Simulation summary

1. amorphous InGaZnO4 generated with a cooling rate of 3 K/ps, Ga atom (bonded to 5 O; 3.42 Å from the defect) at an O vacancy (charge +2; the missing O was bonded to 3 In and 1 Zn; nearest metals In at 2.2 Å, In at 2.3 Å, In at 2.6 Å, Zn at 2.7 Å and Ga at 3.1 Å): r²SCAN (remark: such values missed their lab check; a learned potential made the glass; the sign means little, as η is near 1) ⁷¹Ga quadrupolar coupling constant C_Q 21.9 MHz, asymmetry parameter η of the electric field gradient tensor 0.92